With r2SCAN+rVV10, we obtain for isolated Mg atom on a suspended pristine InSe monolayer (adsorption minimum, periodically repeated 64-atom sheet) a highest filled level relative to the vacuum (on the atom's side) of -4.31 eV and a lowest empty level relative to the vacuum (on the atom's side) of -3.84 eV. Calculations on a surface O atom (bonded to 2 Hf, and to Hf of the adsorbate; 0.6 Å below the adsorbate-free surface's top heavy atom) beside the adsorbed product of the step O-H* + O-Hf(MeCp)2(OMe)* → (O)2Hf(MeCp)2* + MeOH (earlier: Hf(MeCp)2Me(OMe) binds at O-H and loses Me as CH4) on hydroxylated monoclinic HfO2(-111), with 2.3 terminal OH and 2.3 bridging OH per nm² (coverage 0.76 per nm²) with r2SCAN on r2SCAN+rVV10 geometries (remark: the product may have lower forms) yield a Bader charge of O (ground state) of -1.31 e and a Bader charge of O (with the core hole, counting its charge) of -0.80 e. Calculations on gaseous AlMe(nBu) (name: butyl(methyl)aluminium) with ωB97M-V without VV10//ωB97X-D3(BJ) yield a dipole moment of 0.98 D. Calculations on aqueous-phase oxidation of the Ge-H bond in the GeH(GeH3)2-H cluster model of Ge by the HO2⁻ anion (one-step oxidation, [etchant] = 1 M, 4 extra explicit H2O) with ωB97M-V/SMD//B3LYP-D4 (remark: this method missed its lab check; B3LYP-D4 and ωB97M-V disagree, so the saddle may be misplaced; probably too high, as this functional overestimates saddles with a long O-O bond; ωB97M-V's barriers for Ge and SiGe are far above those from measured etch rates) yield a Gibbs energy barrier at 25 °C (largest rise from the reactants or any minimum reached first) of 131.1 kJ/mol, a log10 of the Eyring rate per bond in s⁻¹ (25 °C, 1 mol/L of etchant) of -10.2 and a log10 of the second-order Eyring rate constant per bond in L mol⁻¹ s⁻¹ (25 °C, dilute limit) of -10.2. With RPBE//rev-vdW-DF2, we obtain for CH3CHCHC* → CH2CHCHC* + H* on N/Ti-terminated TiN(100) an activation barrier from the adsorbed reactant of 1.31 eV. Calculations on trichloro(cyclopentadienyl)hafnium adsorbed on β-Si3N4(0001) with 6.0 OH/nm² and 6.0 NH/nm² (1.50 nm² of surface per supercell) with transition-state theory on ωB97M-V//r2SCAN+rVV10 (remark: not checked against measurements; includes a surface proton's move; the slab has a lower form) yield a Arrhenius activation energy of molecular desorption (250 °C) of 1.24 eV, a log10 of the rate constant of molecular desorption in s⁻¹ (150 °C) of 4.1, a log10 of the rate constant of molecular desorption in s⁻¹ (250 °C) of 6.9, a log10 of the rate constant of molecular desorption in s⁻¹ (350 °C) of 8.8 and a log10 of the rate constant of molecular desorption in s⁻¹ (450 °C) of 10.1. With DFT-HSE06, we obtain for a threefold-coordinated Si with two O and one Si neighbours and an unpaired dangling bond, near the SiO2/Si(110) interface (1.4 Å into the amorphous SiO2 from interface 1, total charge +1, reaction: Si-H + H on an anion → bare Si + H2) (remark: one path at one site in one model; this method missed its lab check) a forward barrier of 0.45 eV, a reverse barrier of 0.33 eV and a reaction energy (final less initial state) of 0.12 eV. Calculations on the gas-phase dissociative ionization e⁻ + Ir(NMe2)2 → Ir(NMe2)⁺ + NMe2 + 2 e⁻ with r2SCAN-D4//ωB97X-D3(BJ) (remark: not checked against measurements; a ground state's spin is unsure) yield a thermochemical threshold energy at 0 K of 10.65 eV. Calculations on an In atom (neighbours O at 2.05, 2.13, 2.13, 2.14 and 2.21 Å; nearest metal In at 3.04 Å; 5.75 Å from the defect) at an O vacancy holding two H (charge +1; as H2; the missing O was bonded to 2 In and 2 Zn; nearest metals In at 2.1 Å, Zn at 2.3 Å, In at 2.6 Å, Zn at 3.0 Å and Ga at 3.4 Å) in amorphous InGaZnO_x (In/Ga/Zn molar ratio 1/1/2) with DFT-r2SCAN (remark: not checked against measurements; a learned potential made the glass; it may ionize in a larger cell; this method's Ga and In couplings were 30 to 70% too small in two measured radicals; the isotropic part lacks core polarization; this form is never the stable one in HSE06) yield an isotropic ¹¹⁵In hyperfine coupling of 129 MHz, a principal ¹¹⁵In hyperfine value (smallest in size) of 127 MHz, a principal ¹¹⁵In hyperfine value (middle in size) of 127 MHz and a principal ¹¹⁵In hyperfine value (largest in size) of 132 MHz. With DFT-r2SCAN, we obtain for a Ga atom (neighbours O at 1.83, 1.83, 1.85 and 1.89 Å; nearest metal Ga at 3.06 Å; 2.13 Å from the defect) at an O vacancy (charge +2; the missing O was bonded to 3 In and 1 Ga; nearest metals In at 2.1 Å, Ga at 2.1 Å, In at 2.4 Å, In at 2.7 Å and Ga at 3.1 Å) in amorphous InGaO_x (In/Ga = 2/1) (remark: not checked against measurements; a learned potential made the glass; without the cell's charged background, about 0.2 eV higher per unit of positive charge; with the core hole its sign may differ) an initial-state Ga 1s binding-energy shift (relative to its element's mean in the defect-free film) of 0.51 eV and an initial-state Ga 1s binding-energy shift (relative to the same atom without the defect) of 0.59 eV. With optB88-vdW//rev-vdW-DF2, we obtain for Cl atom transfer from adsorbed SiBr3Cl to the Si-terminated (112) surface of tetragonal WSi2, leaving SiBr3* (remark: the same calculation in rev-vdW-DF2 missed its lab check) an activation barrier from the adsorbed reactant of 0.61 eV and an energy of the transition state relative to the gas-phase reactant of -0.03 eV. Calculations on an oxygen divacancy in rhombohedral AlLaO3 (lowest-energy structure taken separately for each charge) with DFT-r2SCAN (remark: rough, as the host's stress is far from linear; not checked against measurements) yield a relaxation volume (charge 0) of -2.1 Å³, a slope of the formation energy with tensile biaxial strain in the (001) plane (charge 0) of 49 meV/%, a slope of the formation energy with tensile strain under uniaxial stress along [100] (charge 0, minimum over orientations) of -12 meV/% and a slope of the formation energy with tensile strain under uniaxial stress along [100] (charge 0, maximum over orientations) of 49 meV/%. Calculations on one Hf atom on defect-free freestanding single-layer 1T-PtS2 with RPBE on r2SCAN+rVV10 geometries (remark: not checked against measurements) yield a barrier to pass through the sheet from its deepest site of 2.87 eV. Calculations on P on the Al site at the coincidence interface between Al3Sc(111) and O-terminated α-quartz SiO2(0001) (solute replacing Al, d = 0.9 Å from the interface plane, solute density 1/0.87 nm⁻², coincidence cell 3:4, twist 30°, ε(SiO2) = 1.7%, 1.7%) with DFT-r2SCAN (remark: not checked against measurements; an idealized interface, with no sites tried inside the SiO2; the partner has distorted; a lower structure may exist) yield a segregation energy from a substitutional site in bulk Al3Sc (negative if bound) of -1.14 eV. With HSE06 on r2SCAN geometries, we obtain for a Zn atom (bonded to 4 O; 3.34 Å from the defect) at interstitial H (charge -1; as H on metal; nearest metals In at 1.8 Å, In at 1.9 Å, Zn at 2.8 Å, Zn at 3.0 Å and Zn at 3.3 Å) in low-density amorphous InGaZnO4 (5.24 g/cm³) (remark: such values missed their lab check; a learned potential made the glass; usually not the lowest form at this charge; includes a lasting rearrangement of the glass; the sign means little, as η is near 1) a quadrupole coupling C_Q of ⁶⁷Zn of -14.8 MHz. With ωB97X-D3(BJ), we obtain for the product adduct in the gas-phase ligand-exchange reaction of Al(CH3)2Cl with SiH2Cl2 to give Al(CH3)Cl2 and SiH2ClCH3 (2S+1 = 1) a Al-C distance (bond that the reaction breaks) of 3.86 Å, a Al-C Mayer bond order (bond that the reaction breaks) of 0.00, a Si-Cl distance (bond that the reaction breaks) of 4.29 Å, a Si-Cl Mayer bond order (bond that the reaction breaks) of 0.00, a Al-Cl distance (bond that the reaction forms) of 2.12 Å and a Al-Cl Mayer bond order (bond that the reaction forms) of 1.12. Calculations on bis(tert-butylimido)bis(dimethylamido)molybdenum adsorbed on a full inhibitor layer of butylphosphonic acid (bound by BuPO3H2 → PC4H10O3* + ½ H2; 5.9 per nm²), less one molecule per cell, on bare Mo(110) surface (lateral cell area 1.54 nm², under 10 Pa of gas) with transition-state theory on rev-vdW-DF2//r2SCAN+rVV10 (remark: not checked against measurements; the reference layer relaxed to a lower form; with estimated vibrations) yield a log10 of the equilibrium fractional coverage by the intact molecule, ignoring reactions (250 °C) of -11.3. Calculations on a surface Si atom (bonded to 3 Si, and to I of the adsorbate; 0.5 Å below the adsorbate-free surface's top heavy atom) beside intact adsorbed SiH2I2 on bare Si(100) p(2×2) surface with tilted dimers (at a coverage of 0.85/nm²) with HSE06 ΔSCF on r2SCAN+rVV10 geometries (remark: its lab check passed, but had no case like this; at best metastable, as a reacted form is lower) yield a core-level Si 2p3/2 binding energy (from the vacuum level of the adsorbate-free surface, calibrated to one measured line) of 105.00 eV and a core-level Si 2p3/2 binding-energy shift (relative to the substrate's own line) of 0.71 eV. Calculations on the bromine–lanthanum neutral-atom pair in isolation (lowest-lying state found, taken as positive with the positive pole at La) with scalar-relativistic r2SCAN yield a dipole moment (2.2 Å apart) of 2.27 D and a dipole moment (2.4 Å apart) of 3.10 D. With r2SCAN+rVV10//rev-vdW-DF2, we obtain for the reaction CH3C(CH3)N* → CH3C(CH2)N* + H* on Co(0001) (remark: the same calculation in rev-vdW-DF2 missed its lab check) an activation barrier from the adsorbed reactant of 1.01 eV. With DFT-r2SCAN, we obtain for a Zn atom (bonded to 4 O; 3.76 Å from the defect) at an O vacancy holding one H (charge +1; as H on metal; the missing O was bonded to 2 Ga and 1 Zn; nearest metals Ga at 1.8 Å, Zn at 1.9 Å, Zn at 2.5 Å, Ga at 3.2 Å and Zn at 3.6 Å) in amorphous GaZnO_x (Ga/Zn = 1/2) (remark: not checked against measurements; a learned potential made the glass; includes a lasting rearrangement of the glass; without the cell's charged background, about 0.2 eV higher per unit of positive charge; with the core hole its sign may differ) an initial-state Zn 1s binding-energy shift (relative to its element's mean in the defect-free film) of 0.12 eV and an initial-state Zn 1s binding-energy shift (relative to the same atom without the defect) of 0.15 eV. With unimolecular rate theory on r2SCAN-D4//PBE0-D3(BJ), we obtain for gaseous SiO (10 Pa in 100 Pa N2) (remark: the same calculation in ωB97M-V missed its lab check on main-group rates) a log10 of an upper bound on the total one-step unimolecular decomposition rate in s⁻¹ (100 °C) of -101.5, a log10 of an upper bound on the total one-step unimolecular decomposition rate in s⁻¹ (200 °C) of -78.6, a log10 of an upper bound on the total one-step unimolecular decomposition rate in s⁻¹ (300 °C) of -63.7 and a log10 of an upper bound on the total one-step unimolecular decomposition rate in s⁻¹ (400 °C) of -53.2. With a mean-field microkinetic model on r2SCAN+rVV10//rev-vdW-DF2 (worse than guessing on published processes), we obtain for thermal (plasma-free) ALD of Ru on Ru(0001), RuO4 + Si2H6 chemistry (doses: 10 Pa for 2 s then 100 Pa for 10 s, with 5 s purges) (remark: this model missed its lab check; no growth of Ru, with solid SiO2 favoured; that may be false, as this functional puts deposition too far uphill) a net Ru growth per cycle (100 °C) of 0.00 atoms/nm², a net Ru growth per cycle (200 °C) of 0.00 atoms/nm², a net Ru growth per cycle (300 °C) of 0.00 atoms/nm² and a net Ru growth per cycle (400 °C) of 0.00 atoms/nm². With scalar-relativistic r2SCAN, we obtain for the chlorine–iodine neutral-atom pair in isolation (lowest electronic state identified) a highest occupied orbital energy (0.25 Å apart) of -1.48 eV, a highest occupied orbital energy (0.3 Å apart) of -3.49 eV, a highest occupied orbital energy (0.35 Å apart) of -2.76 eV, a highest occupied orbital energy (0.4 Å apart) of -3.00 eV, a highest occupied orbital energy (0.45 Å apart) of -3.09 eV and a highest occupied orbital energy (0.5 Å apart) of -3.11 eV. Calculations on Cu on Si's site in alpha-quartz SiO2 (P3221) (charge -2, spin 1/2, about C2 symmetry, nucleus: Cu with 4 O at 1.87 to 1.93 Å, part of the defect and with the most spin) with DFT-HSE06 (remark: transition-metal guests' couplings missed their lab check; much of the isotropic part may be the PAW potential's error; the orbital term is left out, and may be large) yield a principal ⁶³Cu hyperfine value (smallest in size) of -59.6 MHz, a principal ⁶³Cu hyperfine value (middle in size) of 205 MHz, a principal ⁶³Cu hyperfine value (largest in size) of -784 MHz and a core-polarization part of the isotropic ⁶³Cu hyperfine coupling of -252 MHz. With B2GP-PLYP-D3(BJ)//ωB97X-D3(BJ), we obtain for the gas-phase dissociative ionization e⁻ + Si(iPr)4 → Si(iPr)3 + iPr⁺ + 2 e⁻ (remark: not checked against measurements) a thermochemical threshold energy at 0 K of 10.75 eV. Calculations on the reaction PH2I(g) → PH2(g) + I(g) with r2SCAN-D4//ωB97X-D3(BJ) (remark: not checked against measurements) yield a bond dissociation energy at 0 K of 2.08 eV. With ωB97M-V/C-PCM//B3LYP-D4, we obtain for the aqueous cleavage of the Si-C bond of Si(CH3)3-CH3 (a cluster model of a low-k organosilicate) by acid hydrolysis with H3O⁺ (3 further explicit waters, etchant at 1 mol/L, dissociative path) (remark: this method missed its lab check; probably too high, as the hydronium must stay beside the bond) a Gibbs energy barrier at 25 °C (largest rise from the reactants or any minimum reached first) of 158.6 kJ/mol and a log10 of the Eyring rate per bond in s⁻¹ (25 °C, 1 mol/L of etchant) of -15.0. With LAK on r2SCAN geometries, we obtain for an In atom (bonded to 6 O at 2.03 to 2.42 Å) in amorphous InGaZnO_x (In/Ga/Zn molar ratio 2/2/1) (quenched sample no. 5, free of defects) (remark: such values missed their lab check, which had only other elements; a learned potential made the glass) a quadrupole coupling C_Q of ¹¹⁵In of -360 MHz. Calculations on substitutional Mo on the Si site in 4H-SiC (Si_k site, net magnetic moment 0 μB when the charge is +2 and 1 μB when it is +1) with DFT-HSE06 (remark: such energies were too low in their lab check) yield a vertical emission energy if radiative (electron capture at charge +2) of 2.26 eV, a vertical photoionization energy (electron release from charge +1) of 2.92 eV, a vertical emission energy if radiative (hole capture at charge +1) of 0.22 eV and a vertical photoionization energy (hole release from charge +2) of 0.88 eV. Calculations on the first transition state in the aqueous cleavage of the Si-O bond of Si(NH2)(OH)2-OSiH3 (a cluster model of silicon oxynitride) by HF (3 further explicit waters, etchant at 1 mol/L, associative path; at this point: Si-F forms) with B3LYP-D4/C-PCM yield a Si-O distance (bond to the leaving group) of 1.617 Å, a magnitude of the imaginary frequency of 88 cm-1, a Si-F distance (forming bond) of 2.490 Å and an angle between the forming bond and the bond to the leaving group of 79 degrees. With HSE06 on r2SCAN+rVV10 geometries, we obtain for antipolar orthorhombic (Pbca) ZrO2 with Y on 18.8% of the cation sites and compensating vacancies on 4.69% of the O sites (stress-free, one quasi-random Zr26Y6O61 cell) (remark: not checked against measurements; the antipolar phase is strongly distorted; a more distorted form of the stress-free antipolar phase is lower) a computed band gap (counting any defect levels) of 5.01 eV.